* GaNO$_4$ (I-4), cadmium on the gallium site, 1 in 4: PBE+D3(BJ) cell spin magnetic moment 1 μ_B, largest on-site spin moment 0.127 μ_B
* Al$_2$CO (aluminum monoxycarbide) (Ima2), arsenic on the oxygen site (site 2 of 2), 1 in 8: r2SCAN (remark: doubtful) cell spin magnetic moment 0.000 μ_B, largest on-site spin moment 0.000 μ_B
* calcite CaCO3 (R-3c), Cu substituting for Ca, 25% Cu: PBE+U cell spin magnetic moment 1 μ_B, largest on-site spin moment 0.718 μ_B
* matlockite (PbFCl), neutral vacant fluorine site, 24-atom cell: PBEsol (remark: doubtful) cell spin magnetic moment 1 μ_B, largest on-site spin moment 0.227 μ_B
* GeBi$_2$Te$_4$, neutral vacant germanium site in a sheet, 28-atom cell: PBEsol (remark: doubtful) cell spin magnetic moment 0.212 μ_B, largest on-site spin moment 0.024 μ_B
* InAl$_3$As$_4$ (R3m), tin on the arsenic site (site 4 of 4), 25% Sn: PBE (remark: doubtful) cell spin magnetic moment 0.304 μ_B, largest on-site spin moment 0.110 μ_B
* Sr$_2$FeO$_3$Cl (P4/nmm), nitrogen on the oxygen site (next to 2 Fe), 16.7% N: HSE06 cell spin magnetic moment 9.37 μ_B, largest on-site spin moment 4.118 μ_B
* Bi$_3$SbSe$_3$Te$_3$ (P1), titanium on the bismuth site (site 1 of 3), 1 in 9: r²SCAN+rVV10 cell spin magnetic moment 1 μ_B, largest on-site spin moment 0.835 μ_B
* Li$_2$TaNbO$_6$ (Amm2), neutral vacant lithium site, 30-atom cell: LDA (remark: doubtful: the moment doesn't fit the electron count, so bands are partly filled on this k-mesh) cell spin magnetic moment 0.892 μ_B, largest on-site spin moment 0.165 μ_B
* Ba3ZrHf2O9 (P4/mmm), V substituting for Hf, 1 in 4: RPBE (remark: doubtful) cell spin magnetic moment 1 μ_B
* kesterite-type Ag2ZnGeS4, substitutional In impurity at the Ge site (InGe), 1 in 4: PBEsol (remark: doubtful) cell spin magnetic moment 0.449 μ_B, largest on-site spin moment 0.021 μ_B
* CaZnPI (R3m), neutral vacant phosphorus site, 28-atom cell: PBE (remark: doubtful) cell spin magnetic moment 0.335 μ_B, largest on-site spin moment 0.016 μ_B
* InGa3Se2S2 (P3m1), As substituting for S (next to 3 In), 1 in 8: PBE+D3(BJ) (remark: doubtful) cell spin magnetic moment 0.222 μ_B, largest on-site spin moment 0.064 μ_B
* GeSi$_3$O$_8$ (Cmmm), neutral vacant silicon site (site 2 of 2), 24-atom cell: PBEsol (remark: doubtful: the moment doesn't fit the electron count, so bands are partly filled on this k-mesh) cell spin magnetic moment 3.069 μ_B, largest on-site spin moment 0.476 μ_B
* In$_3$GaO$_6$ (R3), phosphorus on the oxygen site (site 1 of 2), 8.33% P: LDA cell spin magnetic moment 0.951 μ_B, largest on-site spin moment 0.752 μ_B
* willemite-II Si3N4 (I-43d), neutral N vacancy, 28-atom cell: LDA cell spin magnetic moment 0.982 μ_B, largest on-site spin moment 0.194 μ_B